DFT results

[HSE06] BeP2 in P41212, tetragonal, (001) surface plane, 17.0 Å film: surface energy σ = 0.79 J m⁻²